crystal; symmetry; system; functional; remark; result
Sr₂Ni₄Ga₃Sn; C222; point defect Fe_Ni (site 2 of 3), site fraction 1/12; PBEsol; doubtful; total spin moment ms of the cell 1.527 μ_B
wurtzite-derived Mg₂PN₃; -; point defect Sb_Mg, Sb doping level: 6.25%; r²SCAN; -; "total spin moment ms of the cell 1 μ_B; maximum atom-resolved spin moment 0.177 μ_B"
AgC₄N₃ (silver(I) tricyanomethanide); Ima2; point defect As_C (site 3 of 3), site fraction 1/32; LDA; -; "total spin moment ms of the cell 1 μ_B; maximum atom-resolved spin moment 0.434 μ_B"
Mg2MnGaN4; Pmn21; neutral N vacancy (site 3 of 3), 32-atom cell; PBEsol; -; "total spin moment ms of the cell 9 μ_B; maximum atom-resolved spin moment 2.086 μ_B"
Sr₄BiTe₂Br; I4/mmm; point defect Se_Br, site fraction 1/4; N12; doubtful; "total spin moment ms of the cell 0.163 μ_B; maximum atom-resolved spin moment 0.034 μ_B"
Ga₂Al₂As₃Sb; Cm; neutral point defect V_Ga (site 1 of 4), 48-atom host supercell; LDA; doubtful: the moment doesn't fit the electron count, so bands are partly filled on this k-mesh; "total spin moment ms of the cell 0.593 μ_B; maximum atom-resolved spin moment 0.071 μ_B"
BaZrO3; I4/mcm; Ge substituting for O (4-fold site), 1 in 24; WC; -; "total spin moment ms of the cell 2 μ_B; maximum atom-resolved spin moment 0.505 μ_B"
paratellurite (tellurium(IV) oxide); -; point defect Ru_Te, site fraction 1/8; PBEsol; -; total spin moment ms of the cell 2 μ_B
CuTa2O6; Imm2; Au substituting for Cu, 1 in 4; r²SCAN; doubtful; total spin moment ms of the cell 2 μ_B
KNa₂BO₃; Pmmn; point defect Sr_Na, site fraction 1/8; PBEsol; doubtful; "total spin moment ms of the cell 0.140 μ_B; maximum atom-resolved spin moment 0.004 μ_B"
WMo₃S₇Te; Pm; point defect Bi_Mo (site 2 of 3), site fraction 1/12; r2SCAN+D3(BJ); doubtful: the moment doesn't fit the electron count, so bands are partly filled on this k-mesh; "total spin moment ms of the cell 0.783 μ_B; maximum atom-resolved spin moment 0.113 μ_B"
Zn₂In₂S₅; -; neutral point defect V_Zn (site 1 of 2) in a sheet, 36-atom host supercell; r²SCAN; doubtful; "total spin moment ms of the cell 0.222 μ_B; maximum atom-resolved spin moment 0.490 μ_B"
Mg₃Cd₂Zn₂O₇; Cm; point defect Ni_Zn (site 1 of 2), site fraction 1/6; r²SCAN; -; "total spin moment ms of the cell 2 μ_B; maximum atom-resolved spin moment 1.644 μ_B"
RbKNaSb; F4̄3m; point defect Sn_Sb, site fraction 1/8; PBEsol+SOC; doubtful: the moment doesn't fit the electron count, so bands are partly filled on this k-mesh; "total spin moment ms of the cell 0.697 μ_B; maximum atom-resolved spin moment 0.154 μ_B; maximum absolute m_orb over all atomic sites 0.035 μ_B"
Pb₇S₄Se₃; P1; neutral point defect Se_Pb (site 3 of 7), 28-atom host supercell; HSE06; doubtful; total spin moment ms of the cell 0.000 μ_B
SrBi₂O₆; P3̄1m; neutral point defect Sr_Bi, 27-atom host supercell; WC; -; "total spin moment ms of the cell 3 μ_B; maximum atom-resolved spin moment 0.431 μ_B"